{"compound": "MgAl2Ge2", "space_group": "P-3m1", "method": "DFT-r2SCAN", "ΔE for the lowest-energy site swap of two unlike atoms [eV]": 1.09}
{"compound": "triclinic Ti8SnSi7", "space_group": "P-1, #2", "method": "DFT-r2SCAN", "cell volume per atom [Å³ per atom]": 15}
{"compound": "monoclinic FeCoSi2", "space_group": "P21, #4", "method": "DFT-r2SCAN", "cell volume per atom [Å³ per atom]": 11}
{"compound": "orthorhombic CsCuHfSe3", "space_group": "Cmcm, #63", "method": "an optimally tuned hybrid (PBE-based)", "tuned SR EXX fraction [%]": 31.8, "quadratic spread of the Wannier function used to tune the functional [Å²]": 2.98}